First-principles data

MoTa (Cmmm, #65) by DFT (PBEsol) (remark: without LO-TO splitting) → highest optical phonon frequency at Γ 223 1/cm
InAl₅N₄As₂ (Cm, #8) by PET-OMat-S (machine-learned potential) (remark: without LO-TO splitting) → highest optical phonon frequency at Γ 676 1/cm
WNbS₄ (P6̄m2, #187), +4.5% biaxial strain parallel to (0001) by r²SCAN+D3(BJ)-ATM (remark: without LO-TO splitting) → highest optical phonon frequency at Γ 413 1/cm
BiNaO₃ (R3c, #161) by MACE-MPA-0 (machine-learned potential) (remark: without LO-TO splitting) → highest optical phonon frequency at Γ 648 1/cm
InBiPbTe₄ (I4̄m2, #119) by GFN1-xTB (tight binding) (remark: without LO-TO splitting) → highest optical phonon frequency at Γ 164 1/cm
Ge4Se3Te (P4mm) by DFT-LDA (remark: without LO-TO splitting) → highest optical phonon frequency at Γ 201 1/cm
AlGa₂In₃P₆ (Cm, #8) by PET-OMAD-S (machine-learned potential) (remark: without LO-TO splitting) → highest optical phonon frequency at Γ 417 1/cm
Mg2TiSiO6 (R3), at 6 GPa by DFT (PBE) (remark: without LO-TO splitting) → highest optical phonon frequency at Γ 730 1/cm
CdI2-type SnSe₂ by PBE+D3 (remark: without LO-TO splitting) → highest optical phonon frequency at Γ 238 1/cm
SnCuSc₂N₄ (P6̄m2, #187) by PET-OMAD-S (machine-learned potential) (remark: without LO-TO splitting) → highest optical phonon frequency at Γ 669 1/cm
cubic perovskite NiKF₃ (Pm3̄m, #221), +1.5% biaxial strain parallel to (001) by DFT (PBE) (remark: not the ground state; without LO-TO splitting) → highest optical phonon frequency at Γ 393 1/cm; vs experiment: unstrained NiKF3 (cubic perovskite, Pm-3m): highest zone-centre phonon 458 cm⁻¹ (highest of three infrared-active f1u modes, infrared absorption)
Ga₆As (R3̄m, #166) by PET-OMAD-S (machine-learned potential) (remark: without LO-TO splitting) → highest optical phonon frequency at Γ 275 1/cm
trigonal Se, biaxially strained by -3.6% in the (0001) plane, cell otherwise fixed by optB88-vdW (remark: without LO-TO splitting) → highest optical phonon frequency at Γ 195 1/cm; vs experiment: unstrained Se (trigonal, P3121): highest zone-centre phonon 237 cm⁻¹ (A1 mode, Raman scattering)
NbAlO₄ (P4̄m2, #115) by r2SCAN meta-GGA (remark: without LO-TO splitting) → highest optical phonon frequency at Γ 744 1/cm
InGa3Al2P6 (Pm) by SevenNet-l3i5 (machine-learned potential) (remark: without LO-TO splitting) → highest optical phonon frequency at Γ 401 1/cm
HfN (F-43m) by SevenNet-l3i5 (machine-learned potential) (remark: without LO-TO splitting) → highest optical phonon frequency at Γ 391 1/cm
WO₃ (Pm3̄m, #221), +1% biaxial strain parallel to (001) by PET-OMat-S (machine-learned potential) (remark: without LO-TO splitting) → highest optical phonon frequency at Γ 615 1/cm
Al₂Ru (I4/mmm, #139), -0.5% biaxial strain parallel to (001) by DFT (PBE) (remark: without LO-TO splitting) → highest optical phonon frequency at Γ 441 1/cm
PtZrS₂Se₂, two-dimensional crystal, in-plane εxx = εyy = +0.75% by GFN1-xTB (tight binding) (remark: doubtful: this method may have relaxed the cell to another structure than the given one; without LO-TO splitting) → highest optical phonon frequency at Γ 311 1/cm
V₃C₂F (P4̄m2, #115) by PET-OMat-S (machine-learned potential) (remark: without LO-TO splitting) → highest optical phonon frequency at Γ 553 1/cm
CdCl2, sheet, +2% uniaxial strain in its plane, at right angles to a shortest lattice vector by SevenNet-0+D3(BJ) (machine-learned potential) (remark: without LO-TO splitting) → highest optical phonon frequency at Γ 200 1/cm
ScBi₂LaO₆ (R3, #146) by PET-OMat-S (machine-learned potential) (remark: without LO-TO splitting) → highest optical phonon frequency at Γ 555 1/cm
CuK₂ClBr₂ (P3m1, #156) by PET-OMat-S (machine-learned potential) (remark: without LO-TO splitting) → highest optical phonon frequency at Γ 185 1/cm
NiTiSi₂ (P4/mmm, #123) by DFT (PBEsol) (remark: without LO-TO splitting) → highest optical phonon frequency at Γ 411 1/cm
PtNi3Ge4 (Pm) by SevenNet-l3i5 (machine-learned potential) (remark: without LO-TO splitting) → highest optical phonon frequency at Γ 256 1/cm
SnSc₂SrO₆ (R32, #155) by rigid-ion Morse (force field) (remark: without LO-TO splitting) → highest optical phonon frequency at Γ 833 1/cm
L12 AuAg₃ by DFT (PBEsol) (remark: without LO-TO splitting) → highest optical phonon frequency at Γ 172 1/cm
Al₃Ga₅P₄As₄ (Cm, #8) by DFT (PBEsol) (remark: without LO-TO splitting) → highest optical phonon frequency at Γ 423 1/cm
fluorite-type Al2Cu (Fm-3m) by DFT-LDA (remark: without LO-TO splitting) → highest optical phonon frequency at Γ 294 1/cm
1T-TiSe₂, +1.6% biaxial strain parallel to (0001) by r²SCAN+rVV10 (remark: without LO-TO splitting) → highest optical phonon frequency at Γ 295 1/cm
InGa2As2Sb (Imm2), -1% biaxial strain in the (001) plane by PET-OMat-S (machine-learned potential) (remark: without LO-TO splitting) → highest optical phonon frequency at Γ 243 1/cm
Ta2In3 (P4/m) by DFT (PBEsol) (remark: without LO-TO splitting) → highest optical phonon frequency at Γ 179 1/cm